Task: estimate the RPBE result for interstitial N at the coincidence interface of tetragonal WSi2(110) with Ta-terminated WC-type TaN(0001) (one solute atom per 0.71 nm², matched at 4:9 surface cells, rotated by 0.2°, TaN strained by 3.1% and 2.3%) (remark: not checked against measurements; an idealized interface, with no sites tried inside the TaN).
Answer: lowest segregation energy relative to an interstitial site in bulk WSi₂ (negative = favored) -4.02 eV